Calculated properties

Compound	Symmetry	Theory	Remark	Result
FePt$_{6}$Cu$_{5}$	Immm	r2SCAN	-	electric field gradient V$_{zz}$ at Fe -2.25 ×10²¹ V/m²; EFG asymmetry parameter η at the Fe site 0.15
V$_{7}$Sn	I4/mmm	r2SCAN	-	bulk modulus 146 GPa
Sr6InCr(BO3)6	R-3	r2SCAN+U	-	G 51.6 GPa; tensile modulus 132 GPa; negative ratio of transverse to axial strain 0.27; density ρ 4.52 g/cc; bulk modulus 94.9 GPa; universal elastic anisotropy (A$_{U}$) 0.29
Ba$_{2}$MgFeO$_{6}$	Fm$\bar{3}$m	r2SCAN+U	-	imaginary part of the interband dielectric function at 0.5 eV 7.1; imaginary part of the interband dielectric function at 0.75 eV 3.0; imaginary part of the interband dielectric function at 1 eV 0.88; imaginary part of the interband dielectric function at 1.25 eV 1.4; imaginary part of the interband dielectric function at 1.5 eV 0.20; imaginary part of the interband dielectric function at 2 eV 3.6
Ba2TeO5	C2	r2SCAN	-	n-type DOS effective mass 0.60 m0; conduction band effective density of states N$_{c}$ at room temperature 1.2e+19 per cm³; energy offset of the second conduction band from the first 2.05 eV; hole effective mass m$_{p}$* 3.9 m0; hole DOS mass m$_{dh}$ 9.3 m0; N$_{v}$ at room temperature 7.1e+20 per cm³
Rb$_{2}$PtTeSe	Imm2	r2SCAN+rVV10	-	calculated bandgap energy 1.19 eV
MoCrAl	I4mm	r2SCAN	-	lightness in the CIE L*a*b* color space 80; redness (a*) -3; b* coordinate in CIELAB colour space 4; C* (CIELAB color) 5
ordered Hf$_{0.75}$Ti$_{0.25}$V$_{2}$	Cm	r2SCAN	-	heat of formation 0.05 eV per atom
NaFe3V3O12	P1	r2SCAN+U	-	mean Bader charge on sodium atoms 0.90 e; mean Bader charge on iron atoms 1.84 e; mean Bader charge on vanadium atoms 2.30 e; mean Bader charge on oxygen atoms -1.11 e
SrNiGeN	P4/nmm	r2SCAN	-	average interband ε₂ between 800 and 2500 nm 11
Ti$_{3}$TaGa$_{2}$N$_{2}$	P3m1	r2SCAN	-	heat of formation -1.18 eV per atom
Ca2CuRh3O8	Cm	r2SCAN+U	-	critical temperature for antiferromagnetic order 46 K; mean-field transition temperature T$_{MF}$ 181 K; paramagnetic Curie temperature θ$_{p}$ 7.6 K; energy width of the spin-wave spectrum 128 meV; largest spin-wave velocity 19 km s⁻¹
Sc2HfZnN	P4/mmm	r2SCAN	-	optical reflectivity R at 450 nm 53 %; optical reflectivity R at 550 nm 52 %; optical reflectivity R at 633 nm 45 %; optical reflectivity R at 650 nm 46 %
K$_{3}$Pr$_{2}$AcO$_{6}$	C2/m	r2SCAN shifted to the HSE06 gap	4f levels left out	absorption threshold for vertical transitions at α = 1 μm⁻¹ 5.06 eV; calculated absorption onset energy minus bandgap 0.05 eV; absorption threshold for vertical transitions at α = 10 μm⁻¹ 5.42 eV; 589 nm absorption coefficient due to k-conserving transitions 0.00 per μm; ideal solar conversion efficiency of a 0.5 micron thick PV cell without phonon-assisted absorption 0.0 %
CuNiRhO$_{4}$	Imma	r2SCAN+U	-	mean Bader charge on copper atoms 1.14 e; mean Bader charge on nickel atoms 1.36 e; mean Bader charge on rhodium atoms 1.58 e; mean Bader charge on oxygen atoms -1.02 e
V$_{3}$Mo$_{4}$	R$\bar{3}$	r2SCAN	-	real part of the dielectric constant at a wavelength of 633 nm -1.3; imaginary part of the dielectric function at 633 nm 28